Computed values

rev-vdW-DF2 run on CdHgSeTe (R3m), (11-20) surface, 4.5 Å film finished: ionization potential = 5.36 eV
PBEsol+D3 run on hexagonal gallium(II) telluride, two-dimensional structure, 1 ML finished: ionization potential = 5.35 eV [measured: GaTe (C2/m): ionisation energy 4.95 eV]
DFT (LDA) run on MgZnO2 (R3m), (11-20) face, thickness t = 6.4 Å finished: ionization potential = 5.79 eV
DFT (LDA) run on YInTeSe (R3m), (11-20) face, thickness t = 8.4 Å finished: ionization potential = 4.28 eV
PBE+D3 run on Zn5SeTe4 (Imm2), (100) face, thickness t = 6.4 Å finished: ionization potential = 5.19 eV
DFT (LDA) run on ZrTiSeSO4, two-dimensional structure (remark: doubtful) finished: ionization potential = 5.92 eV
DFT (LDA) run on InGaTe2, sheet (remark: doubtful) finished: ionization potential = 5.62 eV
hybrid DFT (HSE06) run on monoclinic HfO2 (P21/c), (001) surface, 10.5 Å film (remark: doubtful: the cells may differ in a second way, such as a distortion that only some of them made, so their differences needn't come from the stated change) finished: ionization potential = 8.27 eV
PBE+D3(BJ) run on BiSbS2I2 (Pmn21), two-dimensional structure, 2-layer slab finished: ionization potential = 5.54 eV
HSE06@PBE run on perovskite barium zirconium sulfide, (100) face, thickness t = 3.5 Å finished: ionization potential = 5.37 eV
PBE+rVV10L run on wurtzite AlN (P63mc), (10-10) surface, 5.4 Å film finished: ionization potential = 5.71 eV [measured: AlN (P63mc): ionisation energy 9.5 eV (air-exposed epitaxial film, unchanged after sputter and anneal, synchrotron ARUPS)]
hybrid DFT (HSE06) run on Mo4S6TeSe, two-dimensional structure (remark: doubtful) finished: ionization potential = 6.20 eV
DFT-PBE run on SnSiO4 (P-421m), (100) surface, 9.1 Å film finished: ionization potential = 7.38 eV
DFT-PBE run on hexagonal zinc telluride (P63mc), (11-20) face, thickness t = 8.6 Å finished: ionization potential = 5.32 eV [measured: ZnTe (F-43m): ionisation energy 5.79 eV]
DFT (r2SCAN) run on Ga2CS (R3m), (11-20) surface, 10.5 Å film finished: ionization potential = 5.21 eV
RPBE run on antifluorite Li2S (Fm-3m), (110) surface, 4.0 Å film finished: ionization potential = 4.88 eV